Crystal; System; Theory; Remark; Result
Si(111) capped by a monolayer of H, one on each topmost Si; etch step (*Si)SiH3 + HCl(g) → *SiH + SiH3Cl(g) (HCl breaking the last Si-Si back bond), 1.15 nm² cell; transition-state theory on HSE06-D3(BJ)//r2SCAN+rVV10; r2SCAN+rVV10 missed its lab check on barriers; "log10 of the rate of crossing the barrier in s⁻¹ (from the gas at 1 Torr, per free site, 25 °C) -18.7; log10 of the rate of crossing the barrier in s⁻¹ (from the gas at 1 Torr, per free site, 250 °C) -9.7; log10 of the rate of crossing the barrier in s⁻¹ (from the gas at 1 Torr, per free site, 600 °C) -4.8; log10 of the rate constant of crossing the barrier in s⁻¹ (from the adsorbed state, 25 °C) -12.3; log10 of the rate constant of crossing the barrier in s⁻¹ (from the adsorbed state, 250 °C) -2.4"
β-Si3N4(0001) with 6.0 surface NH2 and 6.0 surface NH species per square nanometre; "reaction N-H* + Si2Cl6 → N-SiCl3* + SiHCl3 (first ligand exchange; SiCl3 = trichlorosilyl), 1.50 nm² cell"; transition-state theory on HSE06-D3(BJ)//r2SCAN+rVV10; "r2SCAN+rVV10 missed its lab check on barriers; a higher saddle may lie on the way"; "log10 of the rate of crossing the barrier in s⁻¹ (from the gas at 1 Torr, per free site, 200 °C) -1.5; log10 of the rate of crossing the barrier in s⁻¹ (from the gas at 1 Torr, per free site, 300 °C) -1.3; log10 of the rate of crossing the barrier in s⁻¹ (from the gas at 1 Torr, per free site, 400 °C) -1.1"
Si0.5Ge0.5(100)-(2×1) slab with every dimer atom bonded to a single H; etch step (*Si)2(*SiH)GeH + HCl(g) → (*Si)(*SiH)GeHCl + *SiH (HCl breaking the Ge-Si back bond), at a site where one Ge atom starts bonded to H at 1.54, Si at 2.40, Si at 2.41, Si at 2.44 Å, 1.22 nm² cell; transition-state theory on ωB97M-V//r2SCAN+rVV10; "r2SCAN+rVV10 missed its lab check on barriers; a lower path may exist; one random arrangement of the alloy; other bonds change too"; "log10 of the rate of crossing the barrier in s⁻¹ (from the gas at 1 Torr, per free site, 25 °C) -28.0; log10 of the rate of crossing the barrier in s⁻¹ (from the gas at 1 Torr, per free site, 250 °C) -14.7; log10 of the rate of crossing the barrier in s⁻¹ (from the gas at 1 Torr, per free site, 600 °C) -7.6; log10 of the rate constant of crossing the barrier in s⁻¹ (from the adsorbed state, 25 °C) -22.0; log10 of the rate constant of crossing the barrier in s⁻¹ (from the adsorbed state, 250 °C) -7.6"
OH-terminated amorphous SiO2 (4.1 OH nm⁻²); "etch step (*O)SiF3 + HBr(g) → *OH + SiBrF3(g) (HBr breaking the last Si-O back bond; once the site has reacted with 2 HF), at the Si that starts bonded to F at 1.56, F at 1.57, F at 1.57 and O at 1.60 Å, whose 1.60 Å bond breaks, 1.45 nm² cell"; transition-state theory on HSE06-D3(BJ)//r2SCAN+rVV10 with a ωB97M-V cluster correction; "r2SCAN+rVV10 missed its lab check on barriers; a lower path may exist; one patch of a glass that a learned potential made; one site of one small amorphous model; the surface is metastable, as it has a lower form"; "log10 of the rate of crossing the barrier in s⁻¹ (from the gas at 1 Torr, per free site, 25 °C) -15.2; log10 of the rate of crossing the barrier in s⁻¹ (from the gas at 1 Torr, per free site, 250 °C) -7.9; log10 of the rate of crossing the barrier in s⁻¹ (from the gas at 1 Torr, per free site, 600 °C) -3.9; log10 of the rate constant of crossing the barrier in s⁻¹ (from the adsorbed state, 25 °C) -11.4; log10 of the rate constant of crossing the barrier in s⁻¹ (from the adsorbed state, 250 °C) -1.5; log10 of the rate constant of crossing the barrier in s⁻¹ (from the adsorbed state, 600 °C) 3.7"